formation of the CHFCN⁺/H⁻ ion pair in electron collisions with free CH2FCN molecules, parent molecule: fluoroacetonitrile by ωB97M-V//ωB97X-D3(BJ) (remark: not checked against measurements) -> Eth (thermochemical, 0 K) 12.92 eV
gas-phase dissociation ZnEt(NHMe) → ZnEt + NHMe by B2GP-PLYP-D3(BJ)//ωB97X-D3(BJ) (remark: not checked against measurements) -> bond strength (BDE, 0 K) 3.17 eV
fluorinated m-HfO2(-111), F areal density 18.3 × 10¹⁴ cm⁻², ligand transfer F* + BCl3 → Cl* + BFCl2, which hands Cl to a top Hf atom (originally bonded to 5 F and 3 O), 1.31 nm² slab cell by transition-state theory on RPBE//r2SCAN+rVV10 (remark: r2SCAN+rVV10 missed its lab check on barriers; a lower path may exist; a surface atom is also pulled from its site; the starting site has a lower form; the surface is metastable, as it has a lower form) -> log10 of the rate per vacant site in s⁻¹ for barrier crossing from the gas phase, 1 Torr and 150 °C -9.7, log10 of the rate per vacant site in s⁻¹ for barrier crossing from the gas phase, 1 Torr and 250 °C -7.6, log10 of the rate per vacant site in s⁻¹ for barrier crossing from the gas phase, 1 Torr and 350 °C -6.1
TiN(100) (clean surface), Cl atom (in C3H7Cl2Si; bonded to Si, and to Ti of the surface; one of 2 alike) of reacted Si(nPr)Cl3 (split into C3H7Cl2Si (on Ti) and Cl (on Ti)), θ = 0.86 nm⁻² by r2SCAN on r2SCAN+rVV10 geometries (remark: other products may be lower) -> ground-state Bader charge of Cl -0.76 e, final-state partial charge on Cl from Bader analysis, including the charge of the core hole -0.07 e, increase in the adsorbate's Bader electron population with the core hole (an overestimate of the charge transfer) 0.46
regular O atom near the interface of amorphous Al2O3 on ZnO(11-20), 2.3 Å into the amorphous Al2O3 from interface 2, total charge +1, reaction: O-H → H on another O, sought towards the channel's middle by r²SCAN (remark: one path at one site in one model; an end point may not be fully relaxed; not checked against measurements) -> ETS − EIS 0.48 eV, backward barrier 0.68 eV, reaction energy (negative = exothermic) -0.20 eV
clean (001) surface of silicon with 2×1 periodicity, reaction SiH2Cl2(g) → SiHCl2* + H* (dissociative adsorption) at neighbouring atoms of two dimers in one row (bare Ge and bare Ge), in-plane supercell area 2.36 nm² by rev-vdW-DF2//r2SCAN+rVV10 (remark: not checked against measurements) -> binding energy before reaction (negative if bound) -0.44 eV
vacant Si site near the boundary between SiO2 and a Si(110) substrate, 2.9 Å deep on the Si side of interface 1, 4 Si bonds at the site by HSE06 (remark: one site in one model; a nearby site is lower; a lower state of another sort isn't counted; this method missed its lab check; includes rebonding) -> ε_vert(-1→-2) − EV(Si) 1.39 eV, E_rel (q: -1 → -2, after the vertical transition) 0.35 eV, ε_vert(-2→-1) − EV(Si) 0.77 eV, E_rel (q: -2 → -1, after the vertical transition) 0.28 eV, mass-weighted distortion ΔQ (-1/-2) 5.4 amu^½ Å
HCl on an isolated monolayer of WS2, molecular adsorbate, areal density 0.72 nm⁻² by RPA+rSE@PBEsol//r2SCAN+rVV10 (remark: not checked against measurements) -> E_ads (negative for stable adsorption) -0.14 eV